r2SCAN predicts that HfZr3N4 (P3m1) has a crystallographic density D_x of 8.67 g cm⁻³, an E_hull (compound itself excluded from the hull) of 155 meV/atom, a cohesive energy (E_coh) of 7.13 eV atom⁻¹ and a DOS(E_F) of 0.20 per eV per atom.